DFT results

Formula; Symmetry; Case; Theory; Vacuum work function [eV]; measured
vanadium disilicide; F222, #22; (011) surface plane; r²SCAN; 4.3; VSi2 (P6222): work function 3.2 eV (298 K)